compound & symmetry & case & functional & result \\
\hline
ZrSi$_{2}$CGe$_{2}$ & Imm2 & - & r²SCAN & density of states within about 0.2 eV of the Fermi energy 0.281 states/eV per atom \\
infinite-layer LaNiO$_{2}$ & - & -0.8% isotropic strain within the (001) plane & GGA-PBEsol & magnetization M 0.0 μB/atom \\
Sn$_{3}$Ge$_{2}$Si & I$\bar{4}$m2 & - & HISS & average volume per atom 28 Å3/atom \\
MgCdZnTe$_{3}$ & R3m & - & HSEsol & average volume per atom 32 Å3/atom \\